* 2H-AlN: r2SCAN+rVV10 ΔEf -1.68 eV atom⁻¹ [experimental value: formation enthalpy -76.47 kcal/mol (single crystal, 298.15 K, direct nitridation calorimetry)]